First-principles data

## MgSr4AsP7 (No. 8)
DFT-PBEsol results
transverse acoustic velocity v_T in polycrystalline form: 3.004 km s⁻¹
Θ_D (elastic): 342.4 K

## GaAgZnSe2S (No. 1)
PET-OMat-S (machine-learned potential) results
lowest optical phonon frequency at Γ (imaginary shown as negative): 37.37 1/cm

## magnesium orthovanadate (No. 64), under uniaxial strain of +3.6% in the [001] direction, other dimensions fixed
DFT-PBEsol results
remark: without LO-TO splitting
highest optical phonon frequency at Γ: 899 1/cm

## HfTh2O3I6 (Cm)
SCAN results
remark: doubtful: it includes the strain energy of another functional's geometry
alloy formation enthalpy from the R3m parent compounds ThOI2 and HfOI2: 12.38 meV/atom